{"formula": "Pa2CoAl3", "sg": "P63/mmc", "xc": "DFT-r2SCAN", "net magnetic moment μ [μB/atom]": 0.01}
{"formula": "Hf2AgSe4", "sg": "#10", "xc": "r2SCAN+rVV10", "net magnetic moment μ [μB/atom]": 0.00}
{"formula": "Cu11Ni2Co4", "sg": "#166", "xc": "DFT-r2SCAN", "remark": "the magnetic order is undecided", "net magnetic moment μ [μB/atom]": 0.51}
{"formula": "Al2CO5", "sg": "#3", "xc": "r2SCAN+rVV10", "net magnetic moment μ [μB/atom]": 0.00}
{"formula": "Al3Cd2Ag3O8", "sg": "#81", "xc": "DFT-r2SCAN", "net magnetic moment μ [μB/atom]": 0.00}
{"formula": "Ru4O9", "sg": "#15", "xc": "DFT-r2SCAN", "net magnetic moment μ [μB/atom]": 0.00}
{"formula": "V2BaAs2", "sg": "#139", "xc": "DFT-r2SCAN", "net magnetic moment μ [μB/atom]": 0.00}
{"formula": "MoSrN2", "sg": "#33", "xc": "DFT-r2SCAN", "net magnetic moment μ [μB/atom]": 0.00}
{"formula": "ScSr3As3", "sg": "#63", "xc": "DFT-r2SCAN", "net magnetic moment μ [μB/atom]": 0.00}
{"formula": "Sr3MoTe5", "sg": "Pma2", "xc": "DFT-r2SCAN", "net magnetic moment μ [μB/atom]": 0.00}
{"formula": "CuBO3", "sg": "R-3c", "xc": "r2SCAN+U", "net magnetic moment μ [μB/atom]": 0.00}
{"formula": "PaInO4", "sg": "#13", "xc": "DFT-r2SCAN", "net magnetic moment μ [μB/atom]": 0.00}
{"formula": "Nb4TiTe2S6", "sg": "#2", "xc": "DFT-r2SCAN", "remark": "the magnetic order is undecided", "net magnetic moment μ [μB/atom]": 0.06}
{"formula": "CrY6Ge", "sg": "#11", "xc": "DFT-r2SCAN", "net magnetic moment μ [μB/atom]": 0.00}
{"formula": "Cu3NiCo2As3", "sg": "#129", "xc": "r2SCAN+rVV10", "remark": "the magnetic order is undecided", "net magnetic moment μ [μB/atom]": 0.03}
{"formula": "MgVO2", "sg": "I41/amd", "xc": "r2SCANh", "net magnetic moment μ [μB/atom]": 0.00}